First-principles data

W3V (Cmmm, no. 65) / r2SCAN meta-GGA / electronic DOS in a window of about ±0.2 eV centered on the Fermi energy: 0.464 states/eV per atom / mean Fermi speed: 6.085 10⁵ m/s
Pd3Zn (Pm-3m, no. 221), biaxially strained by +1.5% in the (001) plane / r2SCAN meta-GGA / cell volume per atom: 14.6 Å³ per atom